Task: estimate the G0W0 from r²SCAN (with r²SCAN's spin-orbit coupling added) result for Mg2ZnAs2 (P3m1).
Answer: theoretical least direct gap by G0W0 with spin-orbit coupling 1.62 eV and theoretical excess of the least direct gap over the band gap by G0W0 with spin-orbit coupling 0.26 eV

Task: estimate the r²SCAN, from the Fermi surface result for τ-manganese aluminum (P4/mmm).
Answer: mean plasma frequency 4.14 eV